DFT results

β-K2CO3 [C2/c], Ag on K's site, site 4e at 0 0.33 0.25, in the growth that favours it most by r2SCAN with HSE06 band edges → formation energy with Fermi level in mid gap 0.49 eV
Sr3AlP3 [Cmce, No. 64], S_P defect, at (0.16, 0.2, 0.62), Wyckoff 16g, synthesis conditions most conducive to this defect by r2SCAN+rVV10 with HSE06 band edges (remark: further charges may be stable) → formation energy with Fermi level in mid gap 0.36 eV
HfS2 [P63/mmc], Hf vacancy, in the growth that favours it most by r2SCAN+rVV10 with HSE06 band edges → formation energy with Fermi level in mid gap 3.23 eV
TeSe [P1, No. 1], Sb_Se defect, Wyckoff position 1a at (0.73, 0.77, 0.84), chemical potentials most favourable to the defect by r2SCAN+rVV10 with HSE06 band edges (remark: further charges may be stable) → formation energy with Fermi level in mid gap 0.63 eV
orthorhombic SrZrO3 [Pnma, No. 62], Li_Sr defect, Δμ at the growth limit of lowest defect ΔH_f by r2SCAN with HSE06 band edges → formation energy with Fermi level in mid gap 0.45 eV
HgCd2S3 [Cc, No. 9], Li_Cd defect, Wyckoff position 4a at (0.5, 0.08, 0.5), chemical potentials most favourable to the defect by r2SCAN+rVV10 with HSE06 band edges (remark: further charges may be stable) → formation energy with Fermi level in mid gap 0.45 eV
AgBiS2 [R-3m, No. 166], H_i defect, Δμ at the growth limit of lowest defect ΔH_f by r2SCAN with HSE06 band edges → formation energy with Fermi level in mid gap 1.29 eV
Hf2N2S [Immm, No. 71], V_N defect, Δμ at the growth limit of lowest defect ΔH_f by r2SCAN with HSE06 band edges → formation energy with Fermi level in mid gap 0.87 eV
CuHg2AlSe4 [I-4, No. 82], V_Se defect, Δμ at the growth limit of lowest defect ΔH_f by r2SCAN+rVV10 with HSE06 band edges (remark: further charges may be stable) → formation energy with Fermi level in mid gap 1.42 eV
1T-HfSe2 [P-3m1], Br on Se's site, in the growth that favours it most by r2SCAN+rVV10 with HSE06 band edges → formation energy with Fermi level in mid gap -0.37 eV
delafossite AgAlO2 [R-3m, No. 166], Be_Al defect, in equilibrium with the competing phases the host would decompose into by r2SCAN with HSE06 band edges → formation energy with Fermi level in mid gap 1.94 eV
HfSiO4 [I4_1/amd, No. 141], N_i defect, Δμ at the growth limit of lowest defect ΔH_f by r2SCAN with HSE06 band edges → formation energy with Fermi level in mid gap 5.89 eV
AgP15 [P-1, No. 2], C_P defect, Wyckoff position 2i (0.12, 0.65, 0.64), at the chemical potential limit that most favours the defect by r2SCAN+rVV10 with HSE06 band edges → formation energy with Fermi level in mid gap 2.03 eV
CrVO4-type InPO4, O_i defect, Δμ at the growth limit of lowest defect ΔH_f by r2SCAN with HSE06 band edges (remark: further charges may be stable) → formation energy with Fermi level in mid gap 3.56 eV
SrAg2SiS4 [I222, No. 23], V_S defect, Δμ at the growth limit of lowest defect ΔH_f by r2SCAN with HSE06 band edges (remark: further charges may be stable) → formation energy with Fermi level in mid gap 1.62 eV
zinc-blende GaN, N_i defect, Δμ at the growth limit of lowest defect ΔH_f by r2SCAN with HSE06 band edges → formation energy with Fermi level in mid gap 5.59 eV
LaPdSbO6 [P312], interstitial H, in equilibrium with the phases into which the crystal would decompose by r2SCAN with HSE06 band edges → formation energy with Fermi level in mid gap 0.36 eV
HfNiSn half-Heusler, As_Sn defect, Δμ at the growth limit of lowest defect ΔH_f by r2SCAN with HSE06 band edges (remark: further charges may be stable) → formation energy with Fermi level in mid gap 0.07 eV
AgCuCdSnSe4 [I-4, No. 82], Al_Sn defect, Δμ at the growth limit of lowest defect ΔH_f by r2SCAN+rVV10 with HSE06 band edges → formation energy with Fermi level in mid gap 0.45 eV
MoSeS [P-3m1, No. 164], V_S defect, Δμ at the growth limit of lowest defect ΔH_f by r2SCAN+rVV10 with HSE06 band edges → formation energy with Fermi level in mid gap 1.80 eV
Sr2CuGaO3S [P4/nmm, No. 129], Dy_Sr defect, Wyckoff position 2c at (0.25, 0.25, 0.18), growth conditions giving the defect its lowest formation energy by r2SCAN with HSE06 band edges → formation energy with Fermi level in mid gap 1.47 eV
Na3AsS3 [P2_13, No. 198], As_Na defect, Wyckoff position 4a at (0.31, 0.31, 0.31), chemical potentials most favourable to the defect by r2SCAN with HSE06 band edges (remark: further charges may be stable) → formation energy with Fermi level in mid gap 1.74 eV
CdSe [P6_3mc, No. 186], N_Se defect, 2b site (1/3, 2/3, 0.44), under the growth conditions most favorable for the defect by r2SCAN+rVV10 with HSE06 band edges → formation energy with Fermi level in mid gap 2.97 eV
Ca2V2O7 [C2/m, No. 12], Dy_Ca defect, Δμ at the growth limit of lowest defect ΔH_f by r2SCAN with HSE06 band edges (remark: further charges may be stable) → formation energy with Fermi level in mid gap -0.67 eV
InSiSe3 [P-31m, No. 162], H_i defect, Δμ at the growth limit of lowest defect ΔH_f by r2SCAN+rVV10 with HSE06 band edges → formation energy with Fermi level in mid gap 1.13 eV
Ca2BiGaO6 [P21/c], Cr on Bi's site, in equilibrium with the phases into which the crystal would decompose by r2SCAN with HSE06 band edges → formation energy with Fermi level in mid gap 1.60 eV
Ca2BiO2(AsO4) [Cmc2_1, No. 36], V_O defect, 8b site (0.15, 0.5, 0.75), under growth conditions most favorable to the defect by r2SCAN with HSE06 band edges (remark: further charges may be stable) → formation energy with Fermi level in mid gap 1.89 eV
Sr3O(CO4) [I4/mcm, No. 140], V_Sr defect, Wyckoff site 8h, x = 0.18, y = 0.68, z = 0, growth conditions giving the lowest defect formation energy by r2SCAN with HSE06 band edges (remark: further charges may be stable) → formation energy with Fermi level in mid gap -1.67 eV
beta-CdP2 [P43212], Si on P's site, site 8b at 0.19 0.71 0.43, in the growth that favours it most by r2SCAN with HSE06 band edges → formation energy with Fermi level in mid gap 1.19 eV
ordered MgGe0.5Si0.5N2 [Pmn2_1, No. 31], Al_Si defect, Δμ at the growth limit of lowest defect ΔH_f by r2SCAN with HSE06 band edges (remark: further charges may be stable) → formation energy with Fermi level in mid gap 0.46 eV
Ba2MgGa2P4 [C2/m], Fe on Mg's site, in the growth that favours it most by r2SCAN with HSE06 band edges → formation energy with Fermi level in mid gap 1.14 eV
CaSe2O5 [Pbca, No. 61], N_O defect, Wyckoff position 8c at (0.24, 0.13, 0.77), growth conditions giving the defect its lowest formation energy by r2SCAN with HSE06 band edges → formation energy with Fermi level in mid gap 3.25 eV